Calculated properties

Within HSE06@PBE, InNaSTe (I2_12_12_1, No. 24) is found to have a calculated E_g of 2.43 eV.
Within PW91, Zn2SSe (P3m1, No. 156) is found to have a calculated E_g of 1.56 eV.
Within GLLB-SC, KBiO2 (R-3m) (at 10 GPa) is found to have a calculated E_g of 2.58 eV.
Pb2NaCsBr6 (P4/mmm, No. 123) (at a pressure of 2 GPa) was studied in PBEsol, where its calculated E_g equals 1.27 eV.
Sn8CuAu (C222, No. 21) (under uniaxial strain of -2% in the [100] direction) was studied in optB88-vdW, where its calculated E_g equals 0.00 eV.
MoHfSi (P3m1, No. 156) was studied in PBE, where its calculated E_g equals 0.00 eV.
CsCaH3 (Pm-3m) (+1% biaxial strain in the (111) plane) was studied in GW (G0W0 from PBE), where its calculated E_g equals 5.35 eV.
Mo2Zr2C3Si (P6_3mc, No. 186) (ε = -3% along [0001], all other strain components zero) was studied in r²SCAN, where its calculated E_g equals 0.00 eV.
An isolated sheet of In2Hg2O5 was studied in RPBE, where its calculated E_g equals 0.24 eV.
Cd3B2Ge3C2 (P-6m2, No. 187) was studied in PW91, where its calculated E_g equals 0.00 eV.
MoWO4 (P-6m2, No. 187) (under uniaxial strain of +1% in the [1-100] direction) was studied in GW (G0W0 from PBEsol), where its calculated E_g equals 1.18 eV.
NiRuGeSi (P2_1, No. 4) (under uniaxial strain of +1% in the [010] direction) was studied in PBEsol, where its calculated E_g equals 0.00 eV.
Within PBE0@PBE, W2MoO9 (Cmmm) (+1.12% shear strain between [010] and [100]) is found to have a calculated E_g of 2.47 eV.
Within LDA, In4PN3 (P-43m, No. 215) is found to have a calculated E_g of 0.00 eV.
Pt2Ti2SiGe (P-4m2, No. 115) was studied in HSE06, where its calculated E_g equals 1.66 eV.
Within PBE, NbTaRb2S6 (Fm-3m, No. 225) (cell parameters taken from K2TaNbS6) is found to have a calculated E_g of 0.00 eV.
Within PBE, GaIr2Sb (P-6m2, No. 187) is found to have a calculated E_g of 0.00 eV.
FeTiSr2O6 (Fm-3m, No. 225) (cell parameters taken from Sr2HfFeO6) was studied in LAK, where its calculated E_g equals 0.00 eV.
Within r2SCANh, ScGaN2 (C2) (on the lattice of ScInN2) is found to have a calculated E_g of 2.16 eV.
Nb2FeLiO6 (Pmm2, No. 25) (at a pressure of 8 GPa) was studied in HSE06, where its calculated E_g equals 0.00 eV.
As measured, unstrained TiO2 (rutile, P42/mnm) has a band gap of 3.05 eV (298 K). Within PW91, rutile (titanium dioxide) ((001) biaxial strain, ε = -1%) is found to have a calculated E_g of 1.79 eV.
Hf2ZrSiO8 (Cmmm) (on the lattice of Hf2ZrTiO8) was studied in HSEsol, where its calculated E_g equals 4.03 eV.
NiAs-type CuSn (under uniaxial strain of -0.5% in the [0001] direction) was studied in LAK, where its calculated E_g equals 0.00 eV.
PbGeP2 (P3m1, No. 156) ((0001) biaxial strain, ε = -3.6%) was studied in PBE0 (remark: doubtful: the step to a band edge, which was taken from another method's bands, may not hold here), where its calculated E_g equals 0.88 eV.
In experiments on La2Ti2O7 (monoclinic perovskite, P21), the band gap is 3.8 eV. Within PBEsol, lanthanum dititanate pyrochlore is found to have a calculated E_g of 2.87 eV.
Zn5PbS6 (P3m1, No. 156) was studied in PBE0, where its calculated E_g equals 2.16 eV.
K3CO3F (R-3c, No. 167) ((10-10) biaxial strain, ε = +2%) was studied in HSE06@PBE, where its calculated E_g equals 5.52 eV.
Zn2MgS3 (Cc, No. 9) was studied in PBEsol, where its calculated E_g equals 2.46 eV.
Al2LuYO6 (I-42m, No. 121) was studied in PBEsol, where its calculated E_g equals 3.74 eV.
ZnPbI4 (P3m1, No. 156) (cell parameters taken from PbCdI4) was studied in SCAN, where its calculated E_g equals 1.80 eV.
Within PBEsol, ZnMn (Pm-3m, No. 221) (+2% equibiaxial strain in (110), other strain components zero) is found to have a calculated E_g of 0.00 eV.
SiSn (P3m1, No. 156) ((0001) biaxial strain, ε = -0.5%) was studied in HSE06, where its calculated E_g equals 0.84 eV.